First-principles data

Crystal; Space group; System; Method; Remark; Result
HfZr2N; Cmc21; -3% isotropic strain within the (010) plane; r2SCAN; -; "mean density of states in a window of roughly ±0.2 eV centred on E_F 0.642 states/eV per atom; strain energy per atom 29.17 meV/atom; mean biaxial stress (tension positive) -8.913 GPa"
DyCsSe2; R-3m; -; AM05+U; doubtful: the run may have ended in a false, metastable or unconverged electronic or spin state; "mean density of states in a window of roughly ±0.2 eV centred on E_F 1.288 states/eV per atom; mean Fermi velocity ⟨v_F⟩ 0.706 10⁵ m/s; spin polarization P close to the Fermi level -82.26 %; largest local magnetic moment (spin contribution) 4.741 Bohr magnetons"
MoRu5; Cmmm; at a pressure of 6 GPa; vdW-DF-cx; -; mean density of states in a window of roughly ±0.2 eV centred on E_F 1.084 states/eV per atom
Ti2CSn MAX phase; -; -; PBEsol; -; mean density of states in a window of roughly ±0.2 eV centred on E_F 0.459 states/eV per atom
Y4PtGa3; Imm2; at 1 GPa; mBEEF; -; mean density of states in a window of roughly ±0.2 eV centred on E_F 0.644 states/eV per atom
Ti3Ir2Cu2Al; Pmm2; -; r2SCAN; -; mean density of states in a window of roughly ±0.2 eV centred on E_F 0.661 states/eV per atom
MgZrIn; P4/nmm; -; HSE06; -; mean density of states in a window of roughly ±0.2 eV centred on E_F 0.507 states/eV per atom
MnAgCuAl; F-43m; +2% biaxial strain in (001), no Poisson relaxation; r2SCAN; -; "mean density of states in a window of roughly ±0.2 eV centred on E_F 0.347 states/eV per atom; mean Fermi velocity ⟨v_F⟩ 8.229 10⁵ m/s; spin polarization P close to the Fermi level -23.47 %; largest local magnetic moment (spin contribution) 3.942 Bohr magnetons; strain energy per atom 8.153 meV/atom; mean biaxial stress (tension positive) 4.219 GPa"